clean AlN(10-10), ordered monolayer of the thiol C18H38S (R-SH → RS* + H*, R = octadecyl, H* on a surface anion), 2-molecule cell, 4.32 molecules/nm² by rev-vdW-DF2 (remark: not checked against measurements) → ΔE_rxn per molecule (vs uncoated surface + gas, negative if favourable) -4.40 eV, reaction energy per unit area relative to the uncoated surface and gas-phase molecules (negative = favorable) -19.0 eV/nm²
α-Al2O3 (R-3c), Ni_i center, 1 × 10^20 defects per cm^3, each with charge +2 and 2 unpaired electrons, no scattering by free carriers, mean over crystal directions by HSE06 (partly with r2SCAN force constants) + T-matrix and Boltzmann transport (remark: the same calculation in r2SCAN missed its lab check on dopants that give free carriers; the defect's scattering is probably a little low; leaves out scattering by the defect's spin or reorientation) → phononic thermal conductivity kph at 200 K 49.1 W/(m K), phononic thermal conductivity kph at 400 K 21.4 W/(m K), phononic thermal conductivity kph at 600 K 14.5 W/(m K)
interstitial O in amorphous In-Ga-Zn oxide (In:Ga:Zn = 2:1:2), at a site where it rests at charge 0 as a peroxide ion, with O bonded to Ga at 1.88 Å, Zn at 2.01 Å, and O bonded to In at 2.12 Å, Zn at 2.16 Å, In at 2.50 Å by HISS (remark: a learned potential made the glass; not checked against measurements, and a related check on crystals missed; one site in one model) → transition level (0/2−) below Ec 1.16 eV, transition level (0/2−) above Ev 2.13 eV
α-cristobalite SiO2(101) terminated by 4.9 non-geminal single silanol groups per nm², reaction O-Hf(C5H5)(NMe2)2* + NH3 → O-Hf(C5H5)(NH2)(NMe2)* + HNMe2 (co-reactant's ligand exchange; following O-H* + HfCp(NMe2)3 → O-Hf(C5H5)(NMe2)2* + HNMe2; the grafted Hf is bonded to one O of the surface), lateral cell area of 1.63 nm² by transition-state theory on RPBE//r2SCAN+rVV10 (remark: r2SCAN+rVV10 missed its lab check on barriers; a higher saddle may lie on the way; a lower path may exist) → log10 k (s⁻¹) for barrier crossing from the adsorbed state, 300 °C -0.9, log10 k (s⁻¹) for barrier crossing from the adsorbed state, 400 °C 1.1
SrTiO3 perovskite, (110) film coherently strained to SrMoO3, space group P1, pseudocubic axes with a ≤ b by PBEsol on r2SCAN+rVV10 geometries (remark: not checked against measurements; its symmetry isn't settled) → a-axis Born effective charge averaged over the Sr atoms 2.53 e, avg. Sr Born effective charge (BEC, bb component) 2.54 e, mean Z*cc(Sr) 2.58 e, a-axis Born effective charge averaged over the Ti atoms 6.90 e, avg. Ti Born effective charge (BEC, bb component) 6.86 e, mean Z*cc(Ti) 6.45 e
Si0.5Ge0.5(100)-(2×1), with one H on each dimer atom, etch step (*Ge)2Ge(OH)2 + H2O(g) + H2O(g) → (*Ge)Ge(OH)3 + *GeH + H2O(g) (H2O breaking the Ge-Ge back bond, with a second H2O as the proton's relay; once the site has reacted with 1 H2O), 1.22 nm² cell by rev-vdW-DF2//r2SCAN+rVV10 (remark: not checked against measurements; one random arrangement of the alloy) → pre-reaction coadsorption energy of both molecules, negative when bound -0.99 eV, energy of reaction between the separated reactants and the separated products 0.36 eV, E_rxn at the best site found, isolated reactants to isolated products 0.25 eV, energy change from the separated reactants to the products as adsorbed, desorption not included -0.10 eV, product desorption energy 0.46 eV
gaseous ZnMe(SiH3), name: methyl(silyl)zinc by r2SCAN-D4//ωB97X-D3(BJ) (remark: not checked against measurements) → vertical IP 8.91 eV, adiabatic ionization potential 8.44 eV
In-substituted ZnO (P63mc, Zn-site dopant fraction 2.08%, dopant density 8.8×10²⁰ cm⁻³), neutral dopants in a periodic supercell, undoped r2SCAN lattice parameters, without SOC by DFT-r2SCAN (remark: not checked against measurements) → electron–dopant scattering potential (rms matrix element × cell volume) for states 0.60 Å⁻¹ apart and 1.05 eV from the band edge 100 eV Å³
amorphous multicomponent oxide with In, Ga and Zn cations in a mole ratio of 1:3:2, O atom (bonded to 1 Ga and 3 Zn; 2.30 Å from the defect) at interstitial H (charge +1; as a hydroxyl; nearest metals Ga at 2.3 Å, Zn at 2.4 Å, Zn at 2.7 Å, Zn at 2.7 Å and Ga at 3.2 Å) by DFT-r2SCAN (remark: not checked against measurements; a learned potential made the glass; without the cell's charged background, about 0.2 eV higher per unit of positive charge; with the core hole its sign may differ) → O 1s XPS binding energy shift (initial-state approximation) referenced to the mean of all O sites in the defect-free film 0.23 eV, O 1s binding energy shift without final-state effects, relative to the same atom in the absence of the defect 0.09 eV
extra H atom at an interstitial site in an W(110)/a-Al2O3/W(110) sandwich, interface 1, 8.7 Å from the electrode's outermost plane, within the amorphous Al2O3, 8.8×10¹³ per cm² by DFT-HSE06 (remark: one site in one model; another charge is nearly as low) → charge state at the electrode Fermi level 1 e, nearest-neighbour distance of the H atom (H–O) 0.990 angstrom
reaction chain-C6* → CCCCC* + C* on Si-terminated IrSi(011) (axes b < a < c), chain-C6: a chain of bare carbon atoms by rev-vdW-DF2 (remark: this method missed its lab check) → reaction barrier measured from the adsorbed reactant 1.98 eV
aqueous-phase reaction of HF with Si(SiH3)F2-SiH3 (Si cluster model) that breaks the Si-Si bond, 2 additional explicit water molecules, 1 M etchant, associative mechanism by PBE0-D3(BJ)/SMD//B3LYP-D4 (remark: this method missed its lab check) → free energy of the pre-reaction complex with respect to the isolated reactants at 25 °C 27.8 kJ/mol, first transition-state free energy with respect to infinitely separated reactants (silicon–fluorine bond formation and hydrogen transfer, 25 °C) 34.0 kJ/mol, free energy ΔG of the reaction intermediate referenced to infinitely separated reactants (adduct, 25 °C) 31.9 kJ/mol, relative Gibbs free energy of transition state 2 at 25 °C (Si–Si bond cleavage and H transfer, separated reactants taken as zero) 91.8 kJ/mol, Gibbs free energy of the product complex relative to the separated reactants at 25 °C -73.6 kJ/mol
gaseous SnO2, name: tin dioxide by ωB97M-V//ωB97X-D3(BJ) (remark: not checked against measurements) → vertical IP 11.04 eV, adiabatic ionization potential 10.79 eV, E(neutral) − E(anion) with both at the neutral equilibrium geometry 1.29 eV, AEA 2.36 eV
BH3(ads) on clean W(110), molecular adsorbate, areal density 0.88 nm⁻² by rev-vdW-DF2 → shortest B-W bond length between adsorbate and surface 2.28 angstrom
an adlayer of Cp on Co/Si-terminated CoSi(100), 1.17 nm² cell by rev-vdW-DF2 → work function at a coverage of 3.4 per nm² 4.20 eV, average QTAIM (Bader) charge per adsorbate at 3.4 nm⁻² -0.62 e, work function at a coverage of 4.3 per nm² 4.50 eV, average QTAIM (Bader) charge per adsorbate at 4.3 nm⁻² -0.55 e, work function at a coverage of 5.1 per nm² 4.46 eV, average QTAIM (Bader) charge per adsorbate at 5.1 nm⁻² -0.18 e
a-Si3N4 with 4.3 NH2/nm² and 4.3 NH/nm², reaction HfI4 → HfI3* + I*, supercell area 1.16 nm², p_gas = 10 Pa by transition-state theory on HSE06-D3(BJ)//r2SCAN+rVV10 (remark: r2SCAN+rVV10 missed its lab check on sticking probabilities; includes a surface proton's move; its edge-sharing tetrahedra may be unusually reactive; one patch of a glass that a learned potential made; the product can fall back, so it assumes a further step that takes 1 s; the saddle may be that of another motion; the slab has a lower form; with estimated vibrations) → log10(r_net / s⁻¹) per site at 150 °C, competing reactions neglected -11.1, log10(r_net / s⁻¹) per site at 250 °C, competing reactions neglected -6.7, log10(r_net / s⁻¹) per site at 350 °C, competing reactions neglected -3.8, log10(r_net / s⁻¹) per site at 450 °C, competing reactions neglected -2.1